Formula; Space group; Method; Result
Ni₂MnSe₄; C2/m; r2SCAN; "minimum nickel–selenium bond distance d_min 2.40 angstrom; minimum manganese–selenium bond distance d_min 2.56 angstrom"
K₂LiFeCl₆; Fm3̄m; r²SCAN+U; "minimum iron–chlorine bond distance d_min 2.39 angstrom; minimum lithium–chlorine bond distance d_min 2.53 angstrom; minimum potassium–chlorine bond distance d_min 3.48 angstrom"
FeNi₁₅Sb₄; P4/mmm; r2SCAN; "minimum iron–nickel bond distance d_min 2.47 angstrom; closest Ni–Ni contact distance 2.47 angstrom; minimum nickel–antimony bond distance d_min 2.59 angstrom"
C8H8INO4S; P-1; r²SCAN+rVV10; minimum carbon–iodine bond distance d_min 2.10 angstrom
Cs₅LiFe₂F₁₂; R3̄m; r²SCAN+U; "minimum iron–fluorine bond distance d_min 1.92 angstrom; minimum lithium–fluorine bond distance d_min 2.03 angstrom; minimum cesium–fluorine bond distance d_min 2.90 angstrom"
K5CmMo4O16; P2/m; r2SCAN; "minimum molybdenum–oxygen bond distance d_min 1.73 angstrom; Cm–O nearest-neighbor distance 2.35 angstrom; minimum potassium–oxygen bond distance d_min 2.58 angstrom"
VOF; Ama2; r²SCAN+U; "minimum vanadium–oxygen bond distance d_min 1.87 angstrom; minimum vanadium–fluorine bond distance d_min 2.06 angstrom"
Bi₂O₃; R3̄c; r2SCAN; minimum bismuth–oxygen bond distance d_min 2.24 angstrom
La₅P₄S; I4/mmm; r²SCAN+rVV10; "minimum lanthanum–phosphorus bond distance d_min 2.94 angstrom; minimum lanthanum–sulfur bond distance d_min 3.01 angstrom"
RbPO₂F₂; Pnma; r2SCAN; "minimum phosphorus–oxygen bond distance d_min 1.48 angstrom; minimum phosphorus–fluorine bond distance d_min 1.58 angstrom; minimum rubidium–oxygen bond distance d_min 2.89 angstrom"
Ti₂FeCo₃; R3̄m; r2SCAN; "minimum iron–cobalt bond distance d_min 2.37 angstrom; minimum titanium–cobalt bond distance d_min 2.77 angstrom"
HfMoSb₄; Cm; r2SCAN; "minimum molybdenum–antimony bond distance d_min 2.80 angstrom; closest Sb–Sb contact distance 2.83 angstrom; minimum hafnium–antimony bond distance d_min 2.94 angstrom"
CsCu2IBrCl; P21/m; r²SCAN+rVV10; "minimum copper–chlorine bond distance d_min 2.37 angstrom; minimum copper–bromine bond distance d_min 2.46 angstrom; minimum copper–iodine bond distance d_min 2.64 angstrom; minimum cesium–chlorine bond distance d_min 3.46 angstrom"
AcNiSbH; P3m1; r2SCAN; "minimum nickel–hydrogen bond distance d_min 1.56 angstrom; minimum actinium–hydrogen bond distance d_min 2.60 angstrom; minimum nickel–antimony bond distance d_min 2.60 angstrom"
AgMnPuO₆; P3̄1c; r²SCAN+U; "minimum manganese–oxygen bond distance d_min 1.91 angstrom; minimum plutonium–oxygen bond distance d_min 2.02 angstrom; minimum silver–oxygen bond distance d_min 2.37 angstrom"
WAlSi; I4mm; r2SCAN; "minimum tungsten–silicon bond distance d_min 2.60 angstrom; minimum aluminum–silicon bond distance d_min 2.67 angstrom"